DFT results

[PBE0@PBE] Ta2O5 (tantalum(V) oxide) (Cmmm, No. 65): calculated widest gap near the Fermi level = 4.628 eV, calculated gap between filled and empty levels = 4.628 eV [measured: Ta2O5 (phase not stated): band gap 3.9 eV]